Computed values

According to DFT-HSE06, a (100) slab of double perovskite AuAgCs2Cl6 in I4/mmm, No. 139 (7.2 Å thin film) has a calculated band gap of 2.47 eV.
Experiment gives bulk ZnPS3 (C2/m) an optical gap of 3.4 eV. At the DFT (LDA) level, a sheet of ZnPS3 in R-3 (2 layers) shows a calculated band gap of 2.01 eV.
According to DFT-HSE06, tetragonal Bi3Sr4Li4Sb in I4mm, No. 107 has a calculated band gap of 1.19 eV.
According to DFT-HSE06, tetragonal Sn2Zn2Eu in P4/nmm, No. 129 has a calculated band gap of 0.00 eV.
At the HISS level, trigonal MnNaRb2H6 in P-3m1, No. 164 shows a calculated band gap of 3.55 eV.
According to HSEsol, Ga4AlP5 in R3m has a calculated band gap of 2.16 eV.
According to DFT-r2SCAN, cubic Y4P3Bi in Pm-3m, No. 221 has a calculated band gap of 0.00 eV.
According to HSEsol, cubic ReRa2AgS6 in Fm-3m, No. 225 has a calculated band gap of 0.00 eV.
According to DFT-HSE06, a (010) slab of monoclinic Ca6S5 in C2/m, No. 12 (17.9 Å thin film) has a calculated band gap of 1.03 eV.
At the r2SCAN+rVV10 level, Ti2Ru in I4/mmm shows a calculated band gap of 0.00 eV.
According to PBEsol+DMFT, monoclinic Ni5Co2Fe5 in C2/m, No. 12 has a calculated band gap of 0.00 eV.
At the HSE12s level, a (010) slab of monoclinic AlCs6Sb3 in P21/m, No. 11 (9.7 Å thin film) shows a calculated band gap of 0.42 eV.